Calculated properties

## Na2Sc2As2O [I4/mmm]
PBEsol results
DOS near E_F (about ±0.2 eV): 0.104 states/eV per atom